Computed values

BaBi₂O₆(010) (space group Fddd), 4.0 Å thin film / HSEsol / computed smallest direct gap 2.993 eV [expt.: bulk BaBi2O6 (P-31m): optical gap = 2.6 eV (diffuse reflectance)]
AuBiO₂, film, in (001) orientation,, approximately 12 Å thick, indexed in the unit cell of the ordered structure / PBEsol / computed smallest direct gap 1.760 eV
CdSnBi2 (space group I-42d), (110) surface, 4.7 Å film / PBEsol / computed smallest direct gap 0.584 eV
Cu₂CdSiSe₃Te(010) (space group Cm), 12.3 Å thin film / HSEsol / computed smallest direct gap 1.966 eV
gallium monoxide(010) (space group Immm), 7.9 Å thin film / HSE06 / computed smallest direct gap 3.235 eV
KAuSe(100) (space group Cmcm), 9.7 Å thin film / TPSS / computed smallest direct gap 1.869 eV
BaSO4 (space group Pnma), (001) surface, 3.6 Å film / HSE06 / computed smallest direct gap 5.913 eV
HfSeTe (space group C2/m) / HSE06+D3(BJ) / computed smallest direct gap 0.589 eV
Ta2RuNiSi2 (space group R3m), (11-20) surface, 10.2 Å film / r2SCAN+rVV10 (remark: doubtful: the gap is so narrow that the bands may be crossed or inverted) / computed smallest direct gap 0.087 eV
SnZnGe₂O₆(010) (space group C2/c), 10.2 Å thin film / HISS / computed smallest direct gap 3.816 eV
Y₂VAsO₈ (space group I4̄m2) / PBEsol / computed smallest direct gap 3.489 eV
MgTiN₂(112̄0) (space group R3̄m), 7.5 Å thin film / HISS / computed smallest direct gap 2.120 eV
RbSnInCl6 (space group P312), (11-20) surface, 10.6 Å film / HSE06 / computed smallest direct gap 4.171 eV
RaAs₂O₆(112̄0) (space group P3̄1m), 9.9 Å thin film / PBEsol (remark: doubtful: the cell isn't fully relaxed) / computed smallest direct gap 2.890 eV
SrTe₂ (space group I4/mcm) / r2SCAN / computed smallest direct gap 1.645 eV
lanthanum diarsenide(001) (space group P2₁/c), 10.2 Å thin film / HISS+SOC / computed smallest direct gap 1.083 eV